We ran DFT-r2SCAN on SbAsS$_{3}$ [P2$_{1}$/c] and found that its G is 9 GPa and its modulus of elasticity is 21 GPa.

We ran r²SCAN+rVV10 on ZnHfRuO$_{6}$ [Pbcn] and found that its density is 7.36 g cm⁻³, its energy relative to competing phases is 122 meV per atom, its energy of cohesion is 5.55 eV per atom and its D(E$_{F}$) is 0.28 per eV per atom.